crystal  space group  functional  G_VRH [GPa]  E_VRH [GPa]  elastic modulus C11 [GPa]  elastic modulus C12 [GPa]  elastic modulus C13 [GPa]  elastic modulus C33 [GPa]
CoCu3Sn4  P-3m1  MACE-MPA-0 (machine-learned potential)  30.54  81.37  115.8  72.35  54.77  132.5